First-principles data

* α-SnSe, sheet, 1 monolayer: SCAN (remark: doubtful: it includes the strain energy of another functional's geometry) formation energy -0.32 eV/atom
* NbMoN2 in P3m1: GGA-PBE formation energy -0.74 eV/atom
* K2HCl in R-3m: GGA-PBE formation energy -1.09 eV/atom
* GaAl2N3 in Cm: GGA-PBEsol formation energy -1.22 eV/atom